With HSE06 on r2SCAN+rVV10 geometries, we obtain for lithium- and indium-codoped wurtzite ZnO, with 4.17% and 4.17% of cation sites occupied, respectively (stress-free, single Zn$_{44}$Li$_2$In$_2$O$_{48}$ special quasirandom structure, collective polarization reversal through the hexagonal-BN-like intermediate) (remark: not checked against measurements) an activation barrier for ferroelectric switching of 110.3 meV per formula unit.
Calculations on Lu-doped wurtzite Ga$_{0.75}$Sc$_{0.25}$N with Lu on 12.5% of cation sites (unstressed, one Ga$_{30}$Sc$_{12}$Lu$_6$N$_{48}$ SQS, +P to −P along the lowest unconstrained path located, 48 f.u. switched) with DFT-PBEsol (remark: not checked against measurements) yield an activation barrier for ferroelectric switching of 67.8 meV per formula unit.
Calculations on polar orthorhombic (Pca21) Hf0.5Zr0.5O2 with Co on 6.25% of the cation sites and compensating vacancies on 3.12% of the O sites (stress-free, one quasi-random Hf15Zr15Co2O62 cell, lowest unconstrained path found for polarization reversal in 32 formula units) with DFT-PBEsol (remark: not checked against measurements) yield an activation barrier for ferroelectric switching of 26.1 meV per formula unit.
With HSE06 on r2SCAN+rVV10 geometries, we obtain for polar orthorhombic HfO$_2$ (space group 29) with cation-site Al at 18.8% and compensating O vacancies on 4.69% of the O sublattice (unstressed, one Hf$_{26}$Al$_6$O$_{61}$ SQS, +P to −P along the lowest unconstrained path located, 32 f.u. switched) (remark: not checked against measurements; the polar phase is strongly distorted) an activation barrier for ferroelectric switching of 1.3 meV per formula unit.
Calculations on polar orthorhombic Hf$_{0.5}$Zr$_{0.5}$O$_2$ (space group 29) with cation-site Bi at 12.5% and compensating O vacancies on 3.12% of the O sublattice (unstressed, one Hf$_{14}$Zr$_{14}$Bi$_4$O$_{62}$ SQS, +P to −P along the lowest unconstrained path located, 32 f.u. switched) with DFT-PBEsol (remark: not checked against measurements) yield an activation barrier for ferroelectric switching of 22.0 meV per formula unit.
With DFT (LDA), we obtain for polar orthorhombic ZrO$_2$ (space group 29) with cation-site Sc at 6.25% and compensating O vacancies on 1.56% of the O sublattice ((111)-oriented film at +1% epitaxial strain, biaxial, one Zr$_{30}$Sc$_2$O$_{63}$ special quasirandom structure, uniform switching in which polar layers become spacers and vice versa) (remark: not checked against measurements) an activation barrier for ferroelectric switching of 26.9 meV per formula unit, a relative energy of the reversed state (initial state = 0, dopants not redistributed) of 11.0 meV per formula unit and a half of the polarisation reversal 2P_s along the c-axis of 49.2 μC/cm².
Calculations on wurtzite AlN with Mg on 12.5% of the cation sites and Sn on 12.5% of the cation sites (stress-free, one quasi-random Al36Mg6Sn6N48 cell, lowest unconstrained path found for polarization reversal in 48 formula units) with DFT (r2SCAN) (remark: not checked against measurements) yield an activation barrier for ferroelectric switching of 72.0 meV per formula unit.
Calculations on Si-doped wurtzite GaN with Si on 18.8% of cation sites and charge-compensating vacancies on 6.25% of cation sites (stress-free, single Ga$_{36}$Si$_9$N$_{48}$ special quasirandom structure, collective polarization reversal through the hexagonal-BN-like intermediate) with r2SCAN+rVV10 (remark: not checked against measurements) yield an activation barrier for ferroelectric switching of 423.4 meV per formula unit, a relative energy of the reversed state (initial state = 0, dopants not redistributed) of 9.8 meV per formula unit and a half of the polarisation reversal 2P_s along the c-axis of 139.1 μC/cm².
With r2SCAN+rVV10, we obtain for polar orthorhombic ZrO$_2$ (space group 29) with cation-site Ca at 3.12% and compensating O vacancies on 1.56% of the O sublattice (ε = +2% (biaxial), (111) film, Zr$_{31}$CaO$_{63}$ SQS supercell, uniform P reversal, oxygen moving across the cation planes via a Pbcm structure) (remark: not checked against measurements) an activation barrier for ferroelectric switching of 141.9 meV per formula unit, a relative energy of the reversed state (initial state = 0, dopants not redistributed) of -1.0 meV per formula unit, a half of the polarisation reversal 2P_s along the c-axis of 69.5 μC/cm² and a spontaneous polarization P$_s$ perpendicular to the film plane of 39.5 μC/cm².
With DFT (LDA), we obtain for polar orthorhombic ZrO$_2$ (space group 29) with cation-site Ni at 6.25% and compensating O vacancies on 3.12% of the O sublattice (zero stress, single Zr$_{30}$Ni$_2$O$_{62}$ SQS, homogeneous polarization switching via Pbcm, O ions crossing the cation planes) (remark: not checked against measurements) an activation barrier for ferroelectric switching of 139.1 meV per formula unit and a relative energy of the reversed state (initial state = 0, dopants not redistributed) of 27.4 meV per formula unit.
Calculations on wurtzite GaN with La on 8.33% of the cation sites ((0001) film at -1% biaxial strain, one quasi-random Ga44La4N48 cell, lowest unconstrained path found for polarization reversal in 48 formula units) with DFT (LDA) (remark: not checked against measurements) yield an activation barrier for ferroelectric switching of 89.1 meV per formula unit.
With HSE06 on r2SCAN+rVV10 geometries, we obtain for the polar Pca2₁ phase of Hf$_{0.5}$Zr$_{0.5}$O$_2$ with 6.25 cat.% Si ((001)-oriented film at -2% biaxial strain, single Hf$_{15}$Zr$_{15}$Si$_2$O$_{64}$ special quasirandom structure, lowest unconstrained polarization-switching path found for 32 formula units) (remark: not checked against measurements; the path passes a structure below both polar states) an activation barrier for ferroelectric switching of 2.4 meV per formula unit.
With DFT-PBEsol, we obtain for wurtzite GaN with Sc on 50% of the cation sites, with the dopants filling adjacent basal planes in turn (stress-free, Ga24Sc24N48 cell, uniform polarization reversal through the layered hexagonal structure) (remark: not checked against measurements) an activation barrier for ferroelectric switching of 87.9 meV per formula unit and a relative energy of the reversed state (initial state = 0, dopants not redistributed) of 0.0 meV per formula unit.
With r2SCAN+rVV10, we obtain for the polar Pca2₁ phase of ZrO$_2$ with 6.25 cat.% Ce ((001)-oriented film at 0% biaxial strain, single Zr$_{30}$Ce$_2$O$_{64}$ special quasirandom structure, lowest unconstrained polarization-switching path found for 32 formula units) (remark: not checked against measurements) an activation barrier for ferroelectric switching of 32.3 meV per formula unit.
Calculations on polar Pca2₁ Hf$_{0.5}$Zr$_{0.5}$O$_2$ with cation-site La and anion-site F fractions of 12.5% and 6.25% respectively (zero stress, single Hf$_{14}$Zr$_{14}$La$_4$O$_{60}$F$_4$ SQS, homogeneous polarization switching via Pbcm, O ions crossing the cation planes) with DFT (LDA) (remark: not checked against measurements) yield an activation barrier for ferroelectric switching of 148.3 meV per formula unit, a relative energy of the reversed state (initial state = 0, dopants not redistributed) of 18.6 meV per formula unit and a half of the polarisation reversal 2P_s along the c-axis of 68.1 μC/cm².
With HSE06 on r2SCAN+rVV10 geometries, we obtain for wurtzite GaN with Mg on 4.17% of the cation sites and Ti on 4.17% of the cation sites (stress-free, one quasi-random Ga44Mg2Ti2N48 cell, uniform polarization reversal through the layered hexagonal structure) (remark: not checked against measurements) an activation barrier for ferroelectric switching of 427.1 meV per formula unit.